With r²SCAN, we obtain for V6WAl [#200] a mean atomic volume of 13.9 A^3/atom.